Simulation summary

formula  space group  theory  conduction-band DOS effective mass from HSE06 [m_e]  minimum vertical separation between the two lowest conduction bands near the CBM (HSE06) [eV]  assured m*_DOS,e (HSE06) [m_e]  HSE06-calculated limited DOS effective mass of electrons [m_e]
ZrICl  #160  a calculation of masses (PBEsol's bands fitted to HSE06's, with spin-orbit coupling)  1.57  0.99  1.57  1.57